First-principles data

## cadmium iodide, ultrathin sheet
r2SCAN results
average in-plane Young's modulus of the sheet: 24.30 N/m

## MoSSe, ultrathin sheet
PW91 results
average in-plane Young's modulus of the sheet: 87.38 N/m

## NaSbBr4, sheet
PET-MAD-S 1.6 (machine-learned potential) results
average in-plane Young's modulus of the sheet: 15.81 N/m

## tin dioxide, ultrathin sheet
MACE-MPA-0+D3(BJ) (machine-learned potential) results
average in-plane Young's modulus of the sheet: 111.9 N/m

## InGaTe2, ultrathin sheet
PBEsol results
average in-plane Young's modulus of the sheet: 49.80 N/m

## MoS2, sheet
SCAN results
average in-plane Young's modulus of the sheet: 143.1 N/m